Computed values

clean Mo(110) vs. amorphous Ta2O5 with 4.7 OH/nm², initial uptake of MoCl5 after the inhibitor butylphosphonic acid (100 Pa; a layer with a one-molecule gap in each cell wherever it stays), precursor supplied at 10 Pa by transition-state theory on r²SCAN+rVV10 (no better than guessing on published processes) (remark: this method missed its lab check on sticking probabilities; first steps on ideal surfaces, not a film's selectivity; one patch of a glass that a learned potential made; the slab has a lower form; this approach missed its lab check on selectivity; uptake on Ta2O5 is rough) → log10 of the ratio of the uptake rate on Mo(110) to that on Ta2O5 at 250 °C 0.1